Calculated properties

Within DFT (PBEsol), anatase-phase TiO$_{2}$ doped with 3 Ti-site and 1 interstitial Ga per 16-formula-unit cell (lowest-energy configuration found, zero stress, space group P1, axes of the ideal anatase cell with a ≤ b) (remark: the same calculation in r2SCAN+rVV10 missed its lab check; the cell is polar, so this may be a frozen ferroelectric's response) is found to have a soft-mode frequency (E ∥ a) of 246 1/cm, a soft-mode frequency along the b axis of 128 1/cm, a soft-mode wavenumber along c of 265 1/cm, a soft-mode fraction of the ionic dielectric tensor component ε$_{ion}$,aa of 0.32, a b-axis soft-mode contribution normalized to the b-axis ionic dielectric constant of 0.11 and a soft-mode share of the c-axis lattice permittivity of 0.15.

Ca$_{2}$TiO$_{4}$ (Ruddlesden-Popper) (stress-free, space group Pbca, the ideal Ruddlesden-Popper cell's axes a ≤ b) was studied in DFT (PBEsol) (remark: the same calculation in r2SCAN+rVV10 missed its lab check), where its soft-mode frequency (E ∥ a) equals 114 1/cm, its soft-mode frequency along the b axis equals 114 1/cm, its soft-mode wavenumber along c equals 261 1/cm, its soft-mode fraction of the ionic dielectric tensor component ε$_{ion}$,aa equals 0.35, its b-axis soft-mode contribution normalized to the b-axis ionic dielectric constant equals 0.35 and its soft-mode share of the c-axis lattice permittivity equals 0.14.

Within r2SCAN+rVV10, layered perovskite Sr$_{3}$Ti$_{2}$O$_{7}$ (Ruddlesden-Popper type) with Hf occupying 2 of the Ti sites in every 2 formula units (lowest arrangement found, stress-free, space group Cc, the ideal Ruddlesden-Popper cell's axes a ≤ b) (remark: this method missed its lab check; the cell is polar, so this may be a frozen ferroelectric's response) is found to have a soft-mode frequency (E ∥ a) of 80 1/cm, a soft-mode frequency along the b axis of 80 1/cm, a soft-mode wavenumber along c of 221 1/cm, a soft-mode fraction of the ionic dielectric tensor component ε$_{ion}$,aa of 0.12, a b-axis soft-mode contribution normalized to the b-axis ionic dielectric constant of 0.12 and a soft-mode share of the c-axis lattice permittivity of 0.17.

Sr$_{2}$TiO$_{4}$ (Ruddlesden-Popper) ((001)-oriented film under +1% biaxial strain, space group I4/mmm, axes of the ideal Ruddlesden-Popper cell with a ≤ b) was studied in DFT-LDA (remark: the same calculation in r2SCAN+rVV10 missed its lab check; r2SCAN+rVV10 missed a lab check of how strain shifts anatase's soft mode), where its soft-mode frequency (E ∥ a) equals 106 1/cm, its soft-mode frequency along the b axis equals 106 1/cm, its soft-mode wavenumber along c equals 224 1/cm, its soft-mode fraction of the ionic dielectric tensor component ε$_{ion}$,aa equals 0.87, its b-axis soft-mode contribution normalized to the b-axis ionic dielectric constant equals 0.87 and its soft-mode share of the c-axis lattice permittivity equals 0.31.

Within DFT (PBEsol), rutile-phase TiO$_{2}$ containing 2 Y in place of Ti and 1 vacant O site per 8 formula units (most stable candidate in the search, (101) layer of P1 symmetry locked in plane to the MoO$_{2}$ lattice, rutile prototype axes) (remark: the same calculation in r2SCAN+rVV10 missed its lab check; r2SCAN+rVV10 missed a lab check of how strain shifts anatase's soft mode; undoped rutile TiO2 comes out much too soft) is found to have a soft-mode frequency (E ∥ a) of 246 1/cm, a soft-mode frequency along the b axis of 246 1/cm, a soft-mode wavenumber along c of 120 1/cm, a soft-mode fraction of the ionic dielectric tensor component ε$_{ion}$,aa of 0.30, a b-axis soft-mode contribution normalized to the b-axis ionic dielectric constant of 0.33 and a soft-mode share of the c-axis lattice permittivity of 0.26.

Within DFT-LDA, a (110) SrO/BaO superlattice in the rock-salt structure (2 and 2 cation planes in turn, stress-free, space group Pmmn, pseudocubic axes a ≤ b) (remark: the same calculation in r2SCAN+rVV10 missed its lab check) is found to have a soft-mode frequency (E ∥ a) of 63 1/cm, a soft-mode frequency along the b axis of 63 1/cm, a soft-mode wavenumber along c of 131 1/cm, a soft-mode fraction of the ionic dielectric tensor component ε$_{ion}$,aa of 0.36, a b-axis soft-mode contribution normalized to the b-axis ionic dielectric constant of 0.36 and a soft-mode share of the c-axis lattice permittivity of 0.86.

Within DFT (PBEsol), anatase TiO2 with 1 Y for Ti and 1 F for O in 16 formula units (lowest arrangement found, stress-free, space group Pm, the ideal anatase cell's axes a ≤ b) (remark: the same calculation in r2SCAN+rVV10 missed its lab check; the cell is polar, so this may be a frozen ferroelectric's response) is found to have a soft-mode frequency (E ∥ a) of 238 1/cm, a soft-mode frequency along the b axis of 159 1/cm, a soft-mode wavenumber along c of 278 1/cm, a soft-mode fraction of the ionic dielectric tensor component ε$_{ion}$,aa of 0.59, a b-axis soft-mode contribution normalized to the b-axis ionic dielectric constant of 0.12 and a soft-mode share of the c-axis lattice permittivity of 0.13.

Within r2SCAN+rVV10, anatase TiO2 with 2 Ga for Ti and 1 Mo for Ti in 8 formula units (lowest arrangement found, stress-free, space group Cm, the ideal anatase cell's axes a ≤ b) (remark: this method missed its lab check) is found to have a soft-mode frequency (E ∥ a) of 182 1/cm, a soft-mode frequency along the b axis of 146 1/cm, a soft-mode wavenumber along c of 319 1/cm, a soft-mode fraction of the ionic dielectric tensor component ε$_{ion}$,aa of 0.11, a b-axis soft-mode contribution normalized to the b-axis ionic dielectric constant of 0.14 and a soft-mode share of the c-axis lattice permittivity of 0.35.

TiO$_{2}$ in the rutile structure with Al on 1 of the Ti sites and H on 1 of the interstitial sites in 8 formula units (lowest-energy site configuration examined, film of (110) orientation biaxially strained to 0%, P1 space group, axes as in ideal rutile with b ≥ a) was studied in r2SCAN+rVV10 (remark: this method missed its lab check; the cell is polar, so this may be a frozen ferroelectric's response; r2SCAN+rVV10 missed a lab check of how strain shifts anatase's soft mode; undoped rutile TiO2 comes out much too soft), where its soft-mode frequency (E ∥ a) equals 127 1/cm, its soft-mode frequency along the b axis equals 102 1/cm, its soft-mode wavenumber along c equals 109 1/cm, its soft-mode fraction of the ionic dielectric tensor component ε$_{ion}$,aa equals 0.16, its b-axis soft-mode contribution normalized to the b-axis ionic dielectric constant equals 0.23 and its soft-mode share of the c-axis lattice permittivity equals 0.25.

anatase TiO2 with 4 Al for Ti and 4 Ta for Ti in 8 formula units (lowest arrangement found, stress-free, space group P2/c, the ideal anatase cell's axes a ≤ b) was studied in r2SCAN+rVV10 (remark: this method missed its lab check), where its soft-mode frequency (E ∥ a) equals 310 1/cm, its soft-mode frequency along the b axis equals 310 1/cm, its soft-mode wavenumber along c equals 367 1/cm, its soft-mode fraction of the ionic dielectric tensor component ε$_{ion}$,aa equals 0.16, its b-axis soft-mode contribution normalized to the b-axis ionic dielectric constant equals 0.16 and its soft-mode share of the c-axis lattice permittivity equals 0.50.

Within DFT-LDA, Be/F co-substituted anatase TiO$_{2}$ with 1 Be on the Ti sublattice and 2 F on the O sublattice per 8 f.u. (lowest-energy configuration found, zero stress, space group P1, axes of the ideal anatase cell with a ≤ b) (remark: the same calculation in r2SCAN+rVV10 missed its lab check; the cell is polar, so this may be a frozen ferroelectric's response) is found to have a soft-mode frequency (E ∥ a) of 223 1/cm, a soft-mode frequency along the b axis of 263 1/cm, a soft-mode wavenumber along c of 369 1/cm, a soft-mode fraction of the ionic dielectric tensor component ε$_{ion}$,aa of 0.13, a b-axis soft-mode contribution normalized to the b-axis ionic dielectric constant of 0.25 and a soft-mode share of the c-axis lattice permittivity of 0.22.

Ta-substituted SrTiO$_{3}$ perovskite (2 Ta replacing Ti, 1 Sr vacancy, 8-f.u. cell) (zero-stress geometry in P2, lowest-energy atomic arrangement found, axes chosen so that a$_{pc}$ ≤ b$_{pc}$ ≤ c$_{pc}$) was studied in DFT (PBEsol) (remark: the same calculation in r2SCAN+rVV10 missed its lab check; the cell is polar, so this may be a frozen ferroelectric's response; omits the quantum motion that keeps real SrTiO3 non-polar), where its soft-mode frequency (E ∥ a) equals 67 1/cm, its soft-mode frequency along the b axis equals 50 1/cm, its soft-mode wavenumber along c equals 144 1/cm, its soft-mode fraction of the ionic dielectric tensor component ε$_{ion}$,aa equals 0.74, its b-axis soft-mode contribution normalized to the b-axis ionic dielectric constant equals 0.13 and its soft-mode share of the c-axis lattice permittivity equals 0.16.